At the SevenNet-l3i5+D3(BJ) (machine-learned potential) level, rhombohedral ordered CdSn0.5Ge0.5O3 in R3 shows an energy of formation of -1.46 eV per atom. According to PET-OMat-S (machine-learned potential), In2Ga2P3As in Cm has a volume of 24.3 Å³ per atom. At the rev-vdW-DF2 level, Sn4SSe2Te in Pm shows a mean distance from the Sn site to its first shell of neighbours of 2.796 Å. According to RPBE, a freestanding sheet of PtSe2 (strained +1% along both in-plane axes) has an energy relative to the unstrained cell of 2.131 meV/atom and a mean in-plane stress, positive in tension of 0.866 N/m. At the HSEsol level, sigma-Ni2P2O7 (+1% equibiaxial strain in (001)) (remark: not the ground state) shows a calculated band gap of 4.85 eV. According to PBE+D3(BJ), triclinic ordered PtS0.5Se1.5 in P-1 has an energy of formation of -0.39 eV per atom. According to DFT (LDA), trigonal Sc2GaN3 in P3m1 has a mean electron mass of 0.25 electron masses. At the DFT-PBEsol level, monoclinic In5AuNi2Pd2 in Pm (biaxially strained by +2% in the (001) plane, cell otherwise fixed) shows a mean in-plane stress, positive in tension of 4.659 GPa.